First-principles data

- Ti₆CoPt in I4/mmm, biaxial ε∥ = -1%, (001) plane: MACE-MPA-0 (machine-learned potential) strain-induced change in total energy 1.139 meV/atom, half-trace of the in-plane stress tensor (compression negative) -1.153 GPa
- SO2 in Aea2, -0.8% uniaxial strain along [100]: PET-OMat-S+D3(BJ) (machine-learned potential) strain-induced change in total energy 0.047 meV/atom, axial stress under uniaxial loading (tensile positive) -0.106 GPa
- Fe4Si3Ge3 in C222, +1.5% uniaxial strain along [001], other dimensions held: PBEsol strain-induced change in total energy 2.428 meV/atom, axial stress under uniaxial loading (tensile positive) 4.211 GPa
- BiAs₃Se₆ in P2₁/m, biaxial ε∥ = +0.75%, (001) plane: PET-MAD-S 1.6 (machine-learned potential) strain-induced change in total energy 0.489 meV/atom, half-trace of the in-plane stress tensor (compression negative) 0.368 GPa
- Cs₃RbSn₄Bi₄ in Cm, ε_[001] = -3%, uniaxial: PBEsol strain-induced change in total energy 3.079 meV/atom, axial stress under uniaxial loading (tensile positive) -0.765 GPa
- Na₂Li₂MgZnTe₄ in Cm, ε_[010] = +3.6%, uniaxial: PET-OMAD-S (machine-learned potential) strain-induced change in total energy 3.985 meV/atom, axial stress under uniaxial loading (tensile positive) 1.333 GPa
- CoPdAu₂Sn₄ in C2/m, biaxial ε∥ = -2.4%, (100) plane: SevenNet-l3i5 (machine-learned potential) strain-induced change in total energy 9.548 meV/atom, half-trace of the in-plane stress tensor (compression negative) -2.894 GPa
- Ca2SnO4 in Pbam, -1.5% biaxial strain in the (010) plane: r²SCAN strain-induced change in total energy 4.715 meV/atom, half-trace of the in-plane stress tensor (compression negative) -3.654 GPa
- Sr₂AlNbO₆ in P4/mmm, under uniaxial strain of +2% in the [001] direction, other dimensions fixed: r²SCAN strain-induced change in total energy 3.738 meV/atom, axial stress under uniaxial loading (tensile positive) 5.266 GPa
- ScSb3Se6 in R-3m, +0.5% biaxial strain in the (0001) plane: r2SCAN+rVV10 strain-induced change in total energy 0.404 meV/atom, half-trace of the in-plane stress tensor (compression negative) 0.520 GPa
- RuFe2ZnC in P4/mmm, +3.6% uniaxial strain along [001], other dimensions held: PBEsol strain-induced change in total energy 21.31 meV/atom, axial stress under uniaxial loading (tensile positive) 16.08 GPa
- Mg₂Hg₆S₅Se₃ in P3m1, biaxial ε∥ = +2.4%, (112̄0) plane: BEEF-vdW strain-induced change in total energy 6.121 meV/atom, half-trace of the in-plane stress tensor (compression negative) 1.517 GPa